Computed values

* ZnHg3SeSTe2 in P3m1, #156, (1,1) superlattice: WC shear modulus (Hill average) 14.83 GPa, Young's modulus (Hill average) 40.43 GPa, elastic constant C11 68.51 GPa, elastic constant C12 40.69 GPa, elastic constant C13 34.41 GPa, elastic constant C33 89.15 GPa
* ZrBaAs2 in P6_3/mmc, #194: r2SCAN meta-GGA density of states within about 0.4 eV of the Fermi level 0.174 states/eV per atom
* Ga2PtPdLa2N2 in P2_1/m, #11, (2,2) superlattice: GGA-PBEsol formation energy -1.04 eV/atom
* Ca2VO3 in P-3m1: HSE06 hybrid DFT (remark: not the ground state) largest spin moment on one atom 2.432 μB
* AgHf2N in P6_3/mmc, #194: LDA+SOC density of states within about 0.4 eV of the Fermi level 0.544 states/eV per atom
* WHfSi in Pnma, #62: r2SCAN meta-GGA volume 16.4 Å³/atom
* NbS2H, two-dimensional structure, bilayer, parallel stacking, S over S: rev-vdW-DF2 ionization potential 6.60 eV
* SrNaSb in F-43m, #216: PET-MAD-S 1.6 (machine-learned potential) volume 36.8 Å³/atom
* PbSnO2 in Pma2, #28, (1,1) superlattice: DFT-LDA volume 17.5 Å³/atom
* PtIrCo2Zr8 in P42_12, #90, (2,2) superlattice: GGA-PBEsol density of states within about 0.4 eV of the Fermi level 1.237 states/eV per atom
* Al2Pd2LaAg in P-3m1, #164: HSE06 hybrid DFT density of states within about 0.4 eV of the Fermi level 0.473 states/eV per atom
* 1T-tantalum disulfide: r2SCAN meta-GGA density of states within about 0.4 eV of the Fermi level 0.459 states/eV per atom
* CrMnB2 in P2/c, #13, (2,2) superlattice: GGA-PBEsol mean distance from Cr to its 7 nearest neighbours 2.157 Å, mean distance from Mn to its 7 nearest neighbours 2.141 Å
* TiNb in P-3m1, 2 + 2 superlattice: HSE06 hybrid DFT theoretical band gap 0.00 eV
* Cr2NbTaC2 in P3m1, #156: r2SCAN meta-GGA density 9.372 g/cm³, mean distance to the nearest neighbour 2.048 Å, lattice constant a 3.008 Å, lattice constant c 9.088 Å, mean distance from Cr to its 3 nearest neighbours 1.988 Å
* TlCaSCl, two-dimensional structure, two monolayers in the same orientation, thallium above sulfur: HSE06 hybrid DFT (remark: doubtful) ionization potential 7.53 eV
* SnInAu2 in P-6m2, #187, (1,1) superlattice: GGA-PBEsol density of states within about 0.4 eV of the Fermi level 0.330 states/eV per atom, shear modulus (Hill average) 22.58 GPa, Young's modulus (Hill average) 62.60 GPa, highest zone-centre vibration of the computed cell 155.5 cm⁻¹, Poisson's ratio (Hill average) 0.387, longitudinal speed of sound in a polycrystal 3.213 km/s
* chalcopyrite copper aluminum disulfide: r2SCAN meta-GGA onset of strong absorption (10 per μm) 3.412 eV, reflectance at 589 nm 20.75 %, refractive index at 589 nm 2.673, extinction coefficient at 589 nm 0.000, refractive index at 193 nm 2.725, extinction coefficient at 193 nm 1.016 [experiment: refractive index 2.4 (chalcopyrite)]
* LaCaSe2 in P4/mmm, #123: PET-OMAD-S (machine-learned potential) volume 26.4 Å³/atom
* Ni2B in I4/mcm: HSE06 hybrid DFT formation energy -0.21 eV/atom [experiment: formation enthalpy -63.8 kJ/mol (tetragonal, 298 K)]
* Sc2SeSF2 in P2_1/m, #11, (2,2) superlattice: r2SCAN meta-GGA volume 14.5 Å³/atom
* InSc3Se6 in R3, #146: r2SCAN meta-GGA volume 24.7 Å³/atom
* Ta2Te2Se3S3 in C2, #5, (2,2) superlattice: r2SCAN meta-GGA theoretical band gap 0.00 eV
* Ni2Co2Nb3Ta in Cm, #8, (2,2) superlattice: HSE06 hybrid DFT theoretical band gap 0.00 eV
* AuCuS2F2 in P2/m, #10, (1,1) superlattice: HSE06+D3(BJ) volume 16.4 Å³/atom
* barium zincate (BaZnO2) in R-3m, #166: RS-DDH onset of strong absorption (10 per μm) 5.836 eV, reflectance at 589 nm 6.871 %, refractive index at 589 nm 1.710, extinction coefficient at 589 nm 0.000, refractive index at 193 nm 2.097, extinction coefficient at 193 nm 0.509
* TaNbFe2Ni4 in P4/mmm, 1 + 1 superlattice: GGA-PBEsol density 10.88 g/cm³, mean distance to the nearest neighbour 2.514 Å, lattice constant a 5.028 Å, lattice constant c 3.744 Å, mean distance from Ta to its 12 nearest neighbours 2.559 Å, mean distance from Nb to its 12 nearest neighbours 2.559 Å
* BaLiAs in Cmcm: DFT-LDA (remark: doubtful: it includes the strain energy of another functional's geometry) formation energy -0.86 eV/atom
* CoMnW4Ti2 in P2_1/m, #11, (2,2) superlattice: MACE-MPA-0 (machine-learned potential) volume 14.9 Å³/atom
* Rb2TeSeS4 in P1, #1: GGA-PBEsol lattice constant a 6.033 Å, lattice constant b 6.234 Å, lattice constant c 7.131 Å, density 3.455 g/cm³, mean distance to the nearest neighbour 2.466 Å, mean distance from Rb to its 9 nearest neighbours 3.526 Å
* tetragonal chromium monoboride in I4_1/amd, #141: HSE06 hybrid DFT density of states within about 0.4 eV of the Fermi level 0.391 states/eV per atom
* Hf3Ti3Au2 in Pmmm, 1 + 1 superlattice: GGA-PBEsol theoretical band gap 0.00 eV